Computed values

Pca2_1 Hf0.5Zr0.5O2 (101) slab in vacuum (8 cation layers), P_s along c, interleaved Hf and Zr atomic layers, each surface carrying 4 H2O and the positive one donating 1 H⁺ to the negative one, counts per 37 Å² cell
functional: r2SCAN+rVV10
remark: not checked against measurements
mean metal–ligand bond distance ⟨d⟩ in metal layer 1 numbered from the positive polar face: 2.161 Å
mean metal–ligand bond distance ⟨d⟩ in metal layer 2 numbered from the positive polar face: 2.137 Å
mean metal–ligand bond distance ⟨d⟩ in metal layer 3 numbered from the positive polar face: 2.143 Å
mean metal–ligand bond distance ⟨d⟩ in metal layer 4 numbered from the positive polar face: 2.139 Å
mean metal–ligand bond distance ⟨d⟩ in metal layer 5 numbered from the positive polar face: 2.141 Å
mean metal–ligand bond distance ⟨d⟩ in metal layer 6 numbered from the positive polar face: 2.139 Å

antipolar o-ZrO2 (011) film (Pbca, freestanding, 3 cation layers thick), indexed with a = 10.1 Å, b = 5.3 Å, c = 5.1 Å, no adsorbates
functional: r2SCAN+rVV10
remark: not checked against measurements; the film left that phase as it relaxed, and what it became depends on the search
mean bond length in cation plane 1 from each surface, averaged over both sides: 2.077 Å
mean bond length in cation plane 2 from each surface, averaged over both sides: 2.061 Å

Pca2_1 HfO2 (101) slab in vacuum (8 cation layers), polarization along c, per 36 Å² cell: 1 H2O on each side, 1 H⁺ removed from the positive side and added to the negative side
functional: r2SCAN+rVV10
remark: not checked against measurements
mean metal–ligand bond distance ⟨d⟩ in metal layer 1 numbered from the positive polar face: 2.071 Å
mean metal–ligand bond distance ⟨d⟩ in metal layer 2 numbered from the positive polar face: 2.159 Å
mean metal–ligand bond distance ⟨d⟩ in metal layer 3 numbered from the positive polar face: 2.141 Å
mean metal–ligand bond distance ⟨d⟩ in metal layer 4 numbered from the positive polar face: 2.133 Å
mean metal–ligand bond distance ⟨d⟩ in metal layer 5 numbered from the positive polar face: 2.132 Å
mean metal–ligand bond distance ⟨d⟩ in metal layer 6 numbered from the positive polar face: 2.131 Å